First-principles data

formula  case  method  remark  core-level Te 3d binding-energy shift (relative to the perfect crystal) [eV]
cadmium(II) telluride (CdTe)  (As_Te–Va_Te) defect complex, charge +1, atom: Te with 4 Cd at 2.76 to 2.88 Å, 4.7 Å from the defect  HSE06 ΔSCF on r2SCAN geometries  such values missed their lab check, which had only other elements  0.43